- pyrochroite Mn(OH)2, scheme: MBD-FI, parts: layers: HSE06+MBD-FI (on r2SCAN+U+rVV10's structures) exfoliation energy at the HSE06+MBD-FI level 33.2 meV/Å²